Q: What does r2SCAN+rVV10 give for one Au atom on free-standing pristine monolayer 1H-MoS2, at 2% biaxial tension (at the transition state for passing through)?
A: The energy cost of deforming the sheet is 6.55 eV.

Task: estimate the DD-r2SCAN result for interstitial O in diamond-cubic Ge [Fd-3m] (in its lowest form at each charge).
Answer: relaxation volume ΔV_rel of the 0 charge state 13.7 Å^3, minimum dE_f/dε over defect orientations for biaxial tensile strain in the (001) plane, charge state 0 -84 meV/%, (dE_f/dε_∥)_max over orientations, (001) biaxial strain, tension positive, q = 0 -79 meV/%, rate of change of the formation energy with uniaxial-stress tensile strain along [110], q = 0, lowest value over orientations -80 meV/% and highest slope of formation energy vs. tensile strain among defect orientations, uniaxial stress along [110], charge 0 0 meV/%

Q: What does rev-vdW-DF2 give for SiI₂OC(CH₃)(CHC(CH₃)(O)) on NiSi(111), mixed Ni/Si termination (remark: this method missed its lab check; some starts fell apart, so it may be short-lived)?
A: The E_f vs. CH₄(g), H₂O(g), SiH₄(g), HI(g) and H₂(g) is 0.55 eV.

Q: What does r2SCAN+rVV10 give for hexagonal wurtzite Al₀.₆₇Sc₀.₃₃N with a cation-site Be fraction of 2.08% and an anion-site O fraction of 2.08% (stress-free, one quasi-random Al31Sc16BeN47O cell, uniform polarization reversal through the layered hexagonal structure) (remark: not checked against measurements)?
A: The ΔEsw (switching barrier) is 87.0 meV per formula unit, the energy of the polarization-reversed state with respect to the starting state, for a fixed dopant arrangement is 1.2 meV per formula unit and the ½ΔP on switching, c-axis component is 109.9 μC/cm².

Task: estimate the r2SCAN result for magnesium-doped wurtzite BeO (8.33% of cation sites) (stress-free, one quasi-random Be44Mg4O48 cell) (remark: not checked against measurements).
Answer: unit-cell edge length a 2.745 Å and cell length c 4.419 Å

Task: estimate the rev-vdW-DF2 result for dissociation of adsorbed cyclo[C(C)CHCHCHCH] into cyclo[C(C)CCHCHCH]* and H* on Ir(111).
Answer: C-H bond length in the transition state (breaking bond) 1.47 Å, ν‡ (magnitude of the imaginary frequency, fixed slab) 791 1/cm, net Bader charge on the adsorbate in the activated complex -0.48 e and ΔE_ZPE‡ for the forward reaction -0.16 eV

Q: What does rev-vdW-DF2 on r2SCAN+rVV10 geometries give for the reaction Si-N + H2 → Si-H + H-N of one molecule with one Si-N bond in amorphous SiBCN network in which 8% of the atoms are hydrogen (simulation cell Si₂₈B₂₄N₅₄C₈H₁₀) (lowest found in a search over such bonds) (remark: barely checked against measurements; the glass is a bond-switching model; this glass's gap and easiest reactions may be those of defects; probably about 0.2 eV too low, to judge by coupled cluster on molecules; the molecule may have easier ways to react)?
A: The reaction barrier measured from the free molecule and the empty glass is 0.96 eV.

Q: What does r2SCAN with semicore states give for an O atom (bonded to 2 Ga and 1 Zn at 1.82 to 1.99 Å) in amorphous phase of In-Ga-Zn-O with 2:2:1 cation stoichiometry (defect-free, quenched sample 7) (remark: such values missed their lab check; a learned potential made the glass)?
A: The C_Q(¹⁷O) is 5.10 MHz.

Task: estimate the PBEsol on r2SCAN+rVV10 geometries result for Gd-doped anatase TiO₂ with 2 Gd substituting for Ti and 1 oxygen vacancy per 16 formula units (lowest arrangement found, stress-free, space group P1, the ideal anatase cell's axes a ≤ b) (remark: not checked against measurements; the anatase cell is probably only metastable).
Answer: average a-axis dynamical effective charge of gadolinium 3.83 e, average Z*bb(Gd) 4.29 e, mean Gd Born charge Z* parallel to the c axis 4.51 e, average a-axis dynamical effective charge of titanium 5.84 e, average Z*bb(Ti) 6.16 e and mean Ti Born charge Z* parallel to the c axis 5.27 e

Task: estimate the transition-state theory on optB88-vdW//r2SCAN+rVV10 result for the reaction Hf(OtBu)4 → Hf(OtBu)3* + OtBu* (Hf(OtBu)4 = tetrakis(tert-butoxo)hafnium) at a full inhibitor layer of butanal (bound by butanal → C4H7O* + ½ H2; 3.8 per nm²) on bare (0001) face of ruthenium (1.57 nm² cell, gas at 10 Pa) (remark: not checked against measurements; the inhibitors move aside, over an unknown barrier; the product can fall back, so it assumes a further step that takes 1 s; with estimated vibrations).
Answer: log10(net TOF / s⁻¹) at 150 °C, without competing reactions -27.6, log10(net TOF / s⁻¹) at 250 °C, without competing reactions -23.3 and log10(net TOF / s⁻¹) at 350 °C, without competing reactions -21.0

Q: What does transition-state theory on optB88-vdW//r2SCAN+rVV10 give for methoxo(methyl)bis(methylcyclopentadienyl)hafnium adsorbed on a full inhibitor layer of aniline (bound by aniline → C6H6N* + ½ H2; 2.0 per nm²), less one molecule per cell, on bare (110) face of tungsten (1.48 nm² cell) (remark: not checked against measurements; with estimated vibrations)?
A: The Arrhenius activation energy for molecular desorption (250 °C) is 1.70 eV, the log10[k_des,mol (s⁻¹)] at 150 °C is 1.9, the log10[k_des,mol (s⁻¹)] at 250 °C is 5.7 and the log10[k_des,mol (s⁻¹)] at 350 °C is 8.4.

Q: What does PBEsol on HSE06 geometries give for an oxygen vacancy defect complexed with aluminum incorporated on the titanium sublattice in rutile (titania) (charge 0, spin 1/2, about C1 symmetry, nucleus: Ti with 6 O at 1.91 to 2.01 Å, 3.54 Å from the atom with the most spin) (remark: hardly checked against measurements for such a metal; much of the isotropic part may be the PAW potential's error; the orbital term is left out, and may be large)?
A: The isotropic part of the ⁴⁷Ti hyperfine tensor is -1.19 MHz.

Q: What does r2SCAN+rVV10//rev-vdW-DF2 give for solid Cu(C9H15N2)2 (C9H15N2 has SMILES CCN=C(C)C=C1CCC[N-]1) (molecular crystal, space group C2/c, 2 formula units per primitive cell) (remark: the same calculation in rev-vdW-DF2 missed its lab check on differences between like compounds; melting and decomposition are ignored)?
A: The log10(p_vap/Pa) at 25 °C is -5.9, the log10(p_vap/Pa) at 125 °C is 0.2, the log10(p_vap/Pa) at 175 °C is 2.2, the log10(p_vap/Pa) at 225 °C is 3.8 and the T_sub(P_vap = 1 Torr) is 446 K.

Task: estimate the PBE0-D3(BJ)//ωB97X-D3(BJ) result for the gas-phase dissociative electron attachment e⁻ + RhCp(CO)(CNMe) → RhCp(CO) + CNMe⁻ (as loosely held pieces) (CNMe: methyl isocyanide) (remark: not checked against measurements; a ground state's spin is unsure).
Answer: 0 K thermochemical threshold energy 2.79 eV

Q: What does DD-PBE0 on HSE06 geometries give for an oxygen vacancy defect complexed with an aluminum vacancy defect in theta-aluminium oxide (charge 0, spin 1/2, on the Al site with 4 O at a mean 1.77 Å and the O site with 3 Al at a mean 1.83 Å, about Cs symmetry, nucleus: Al with 4 O at 1.75 to 1.80 Å, 4.32 Å from the atom with the most spin, mean of 2 alike) (remark: the isotropic part lacks core polarization)?
A: The isotropic ²⁷Al HFCC is 0.56 MHz and the ²⁷Al anisotropic hyperfine constant b (A∥ = a + 2b) is 0.32 MHz.

Q: What does ωB97X-D3(BJ) give for gaseous FCO⁺ (singlet, cation of: fluoroformyl radical)?
A: The vibrational zero-point energy is 0.308 eV.